Simulation summary

elementary step *Al(CH₃CH(CH₂)CH₃)2Cl → *Al(CH₃CH(CH₂)CH₃)Cl + *CH₃CH(CH₂)CH₃ over the Al–Ni-terminated NiAl (110) facet | harmonic transition-state theory on optB88-vdW//rev-vdW-DF2 (remark: the same calculation in rev-vdW-DF2 missed its lab check on barriers) | decadic logarithm of the forward rate coefficient in s⁻¹ at 200 °C 9.3 | decadic logarithm of the forward rate coefficient in s⁻¹ at 300 °C 9.8 | decadic logarithm of the forward rate coefficient in s⁻¹ at 400 °C 10.3 | log10 of the reverse rate constant in s⁻¹ at 300 °C, per site at unit coverages 11.1 | log10 of the reactive sticking coefficient at 300 °C 0.0
gas-phase dissociative electron attachment e⁻ + styrene → C8H7⁻ (SMILES [CH]=Cc1ccccc1) + H | r2SCAN-D4//ωB97X-D3(BJ) (remark: not checked against measurements) | 0 K thermochemical limit for the reaction 3.44 eV
gas-phase dissociation Ru(allyl)2(cod) → Ru(allyl)(cod) + allyl, cod: 1,5-cyclooctadiene | B2GP-PLYP-D3(BJ)//ωB97X-D3(BJ) (remark: not checked against measurements) | bond cleavage energy at 0 K 2.86 eV
AlMe3 adsorbed on hydroxylated β-Ga2O3(010), with 5.8 terminal OH and 5.8 bridging OH per nm², undissociated, 0.73 molecules/nm² | r2SCAN+rVV10 (remark: at best metastable, as a reacted form is lower in r2SCAN+rVV10) | shortest Al(adsorbate)-O(surface) bond length 1.91 Å | largest Δr(Al–C) upon adsorption 0.054 Å
monoclinic HfO2(001) on amorphous SiO2, O atom (bonded to 2 Si at 1.63 Å with an angle of 135°; 4.8 Å from the defect's centre; 4.0 Å into the amorphous SiO2 from the interface) at an O vacancy (charge 0; 3.5 Å into the amorphous SiO2 from the interface) in a stack | HSE06 ΔSCF (remark: atoms' shifts narrowly missed their lab check; one small model of the interface) | O 1s binding energy shift with respect to the same atom without the defect -0.06 eV
polar orthorhombic (Pca21) Hf₀.₅Zr₀.₅O₂ with Sb on 18.8% of the cation sites and compensating vacancies on 4.69% of the O sites, stress-free, one Hf₁₃Zr₁₃Sb₆O₆₁ SQS, most favourable unconstrained ferroelectric reversal path identified in a cell of 32 f.u. | r2SCAN+rVV10 (remark: not checked against measurements) | energy barrier to polarisation reversal, ΔEb 74.3 meV per formula unit
a-In–Ga–Zn–O with cation ratio In:Ga:Zn = 3:1:1, O atom (bonded to 2 In and 3 Zn; to 2 In and 2 Zn without the defect; 2.66 Å from the defect) at interstitial H (charge -1; as H on metal; nearest metals In at 1.8 Å, Zn at 1.9 Å, Ga at 2.7 Å, In at 2.9 Å and In at 3.3 Å) | DFT-r2SCAN (remark: not checked against measurements; a learned potential made the glass; usually not the lowest form at this charge; without the cell's charged background, about 0.2 eV higher per unit of positive charge; with the core hole its sign may differ) | O 1s binding energy shift in the initial-state approximation, relative to the O mean in the pristine film -0.47 eV | O 1s binding energy shift in the initial-state approximation, relative to the same atom without the defect -0.36 eV
O_i defect in amorphous In-Ga oxide, cation ratio In:Ga = 1:5, at the position where it settles into a peroxide moiety at charge 0, one O bridging Ga atoms at 1.91 and 2.04 Å, the other bridging Ga atoms at 2.08 and 2.21 Å | DFT-r2SCAN (remark: a learned potential made the glass; not checked against measurements, and a related check on crystals missed; a single hole may be bound too weakly; one site in one model; includes a lasting rearrangement of the glass) | (−/0) acceptor level below the conduction band 0.78 eV | (2−/−) double acceptor level below the conduction band 1.21 eV | (−/0) acceptor level above the valence band 1.30 eV | (2−/−) double acceptor level above the valence band 0.86 eV
Cl-atom loss on electron ionization of gaseous SeCl(NCO) (products: Se(NCO)⁺ + Cl + 2 e⁻) | ωB97M-V//ωB97X-D3(BJ) (remark: not checked against measurements) | 0 K thermochemical limit for the reaction 11.52 eV
Si₂₈B₆P₄O₇₅ glass (a borophosphosilicate with Si, B and P in the atomic proportions 14:3:2), reaction P=O + NH3 → P(NH2)-OH of one molecule with one P=O bond, at one 1.45 Å bond picked for a low transition state, with the attacked P bonded to O at 1.45, O at 1.56, O at 1.57 and O at 1.58 Å, and the double bond's O to P at 1.45 Å, the 1st of 2 such | rev-vdW-DF2 on r2SCAN+rVV10 geometries (remark: not checked against measurements; the glass is a bond-switching model) | energy of the pre-reaction complex relative to the gas-phase molecule and the bare glass -0.47 eV
the reaction Al(N(CH3)2)(Cp)* → Al(N(CH3)2)* + (Cp)* on Al-terminated θ-CuAl2(001) | harmonic transition-state theory on RPBE//rev-vdW-DF2 | decadic logarithm of the forward rate coefficient in s⁻¹ at 200 °C 5.6 | decadic logarithm of the forward rate coefficient in s⁻¹ at 300 °C 6.8 | decadic logarithm of the forward rate coefficient in s⁻¹ at 400 °C 7.6 | log10 of the reverse rate constant in s⁻¹ at 300 °C, per site at unit coverages 8.4
the gas-phase dissociative ionization e⁻ + SF5Br → SF5⁺ + Br + 2 e⁻ | B2GP-PLYP-D3(BJ)//ωB97X-D3(BJ) (remark: not checked against measurements) | 0 K thermochemical limit for the reaction 11.46 eV
Cu_6 cluster on monolayer MoS₂, adsorbed without reacting with the surface | DFT-PBEsol (remark: the same calculation in r2SCAN+rVV10 missed its lab check) | energy of the heaped or upright form less the flat-lying form -0.31 eV
polar orthorhombic (Pca21) HfO2 with Ce on 12.5% of the cation sites, with the dopants filling adjacent cation planes in turn, normal to the polar phase's a axis, stress-free, Hf28Ce4O64 cell, single domain, axis 1 the long one and 3 along the polarization as counted from fluorite | r2SCAN+rVV10 | piezoelectric tensor component e33 at fixed internal coordinates 0.63 C/m2 | internal-strain contribution to the piezoelectric constant e33 -2.44 C/m2 | C33 (clamped-ion) 430 GPa
reaction Sc(Me-amd)3* + H* → Sc(Me-amd)2* + HMe-amd* on Al/Sc-terminated Al3Sc(111), HMe-amd: N,N'-dimethylacetamidine, Me-amd: N,N'-dimethylacetamidinate | r2SCAN+rVV10//rev-vdW-DF2 (remark: this method puts whole depositions too far uphill) | reaction energy with each species adsorbed separately 0.21 eV
amorphous HfO₂ with 6.7 F/nm², ligand transfer F* + SnCl4 → Cl* + SnFCl3, which hands Cl to a top Hf atom (originally bonded to 5 F and 1 O), in-plane supercell area: 1.19 nm2 | r2SCAN+rVV10 (remark: one patch of a glass that a learned potential made; the surface is metastable, as it has a lower form) | interatomic Cl-Hf distance in the activated complex (bond made by the reaction) 2.48 Å | interatomic Sn-F distance in the activated complex (bond made by the reaction) 1.99 Å | tin-chlorine distance in the transition-state geometry, for the bond that breaks 3.06 Å | fluorine-hafnium distance in the transition-state geometry, for the bond that breaks 2.28 Å | lower bound on the imaginary-mode wavenumber of the transition state 68 cm-1
clean Pt(111), one impact of a neutral 6.8 eV Xe atom, 45° off-normal incidence, aimed along a line 1.69 Å from one top-layer Pt atom and 0.41 Å from another, substrate temperature 0 K, depths relative to the highest substrate atom, negative above it | r2SCAN molecular dynamics (remark: one trajectory, not a mean) | potential energy change at 1.3 fs -0.07 eV | potential energy change at 24 fs -0.10 eV | potential energy change at 44.4 fs -0.11 eV | potential energy change at 64.8 fs -0.01 eV | potential energy change at 85.6 fs 0.66 eV | potential energy change at 104 fs 2.12 eV
gas-phase dissociative electron attachment e⁻ + SiCpH → SiCp⁻ (rearranged) + H | PBE0-D3(BJ)//ωB97X-D3(BJ) (remark: not checked against measurements; a ground state's spin is unsure) | 0 K thermochemical limit for the reaction 2.35 eV
Al(C₂H₅)₃F* + TiF₃* ⟶ Al(C₂H₅)₂F* + Ti(C₂H₅)F₃* step at the Al-terminated γ-TiAl (110) slab | RPBE//rev-vdW-DF2 (remark: may include the slab's own magnetism; a lower minimum lies just before the saddle) | activation barrier from reactants adsorbed at infinite separation 0.83 eV
low-density amorphous InGaZnO₄ (5.53 g/cm³), Ga atom (bonded to 3 O and 1 H; to 4 O without the defect; 1.72 Å from the defect) at an O vacancy holding one H (charge +1; as H on metal; the missing O was bonded to 1 In and 2 Ga; nearest metals Ga at 1.8 Å, Ga at 1.8 Å, In at 2.2 Å, Zn at 3.4 Å and In at 3.4 Å) | HSE06 on r2SCAN geometries (remark: such values missed their lab check; a learned potential made the glass) | nuclear quadrupole coupling constant C_Q of ⁷¹Ga 26.4 MHz
CC(C)CHCHCC(ads) → CCHCHC(C)C(ads) + C(ads) on Ru(101̄5) | rev-vdW-DF2 (remark: this method missed its lab check) | activation energy (Ea) relative to the adsorbed reactant state 1.75 eV
isolated neutral H–Ar atom pair, lowest potential curve found, separated-atom asymptote set to zero | scalar-relativistic LDA (remark: not checked against measurements) | energy relative to the separated atoms at R = 0.6 Å 39.55 eV | energy relative to the separated atoms at R = 0.7 Å 23.37 eV | energy relative to the separated atoms at R = 0.8 Å 14.35 eV | energy relative to the separated atoms at R = 0.9 Å 9.219 eV | energy relative to the separated atoms at R = 1 Å 6.194 eV | energy relative to the separated atoms at R = 1.1 Å 4.330 eV
bare TiN(100), reaction MoF6 → MoF6* (between the inhibitors) at a full inhibitor layer of ethanol (bound by EtOH → C2H5O* + ½ H2; 6.7 per nm²), 1.78 nm² cell | rev-vdW-DF2//r2SCAN+rVV10 (remark: not checked against measurements) | ΔE_rxn (separated reactants → adsorbed products) -1.38 eV
gaseous Ru(Me-amd), name: (N,N'-dimethylacetamidinato)ruthenium | CCSD(T)//ωB97X-D3(BJ) (remark: not checked against measurements; a ground state's spin is unsure) | adiabatic ionization energy (AIE) 5.73 eV | vertical EA 0.58 eV | EA (adiabatic) 0.69 eV